Calculated properties

InAlMn₂ (P4/mmm) / r2SCAN / bulk modulus K: 82 GPa